First-principles data

r²SCAN run on hcp Ti, Ge-vacancy complex, at the global minimum of its migration energy profile finished: local moment on the solute = 0.0 μB, change in the total moment from the defect = 0.9 μB